HSE06 hybrid DFT gives Fe on Al's site in wurtzite AlN (P63mc) (charge +1, spin 2, about C3v symmetry, nucleus: Fe with 4 N at 1.89 to 1.91 Å, part of the defect and with the most spin) (remark: transition-metal guests' couplings missed their lab check; the orbital term is left out, and may be large) a principal value of A(⁵⁷Fe) closest to zero of -10.1 MHz, a principal value of A(⁵⁷Fe) with the middle absolute value of -10.1 MHz, a ⁵⁷Fe hyperfine A-tensor principal value (largest in magnitude) of -18.7 MHz and a core-polarization contribution to the ⁵⁷Fe isotropic hyperfine coupling constant of -30.4 MHz. HSE06 hybrid DFT gives Ca on Ga's site next to Fe on Ga's site in wurtzite GaN (P63mc) (charge 0, spin 2, about Cs symmetry, nucleus: Fe with 4 N at 1.82 to 1.95 Å, part of the defect and with the most spin) (remark: transition-metal guests' couplings missed their lab check; the orbital term is left out, and may be large) a principal value of A(⁵⁷Fe) closest to zero of -11.6 MHz, a principal value of A(⁵⁷Fe) with the middle absolute value of -13.3 MHz, a ⁵⁷Fe hyperfine A-tensor principal value (largest in magnitude) of -16.9 MHz and a core-polarization contribution to the ⁵⁷Fe isotropic hyperfine coupling constant of -30.2 MHz.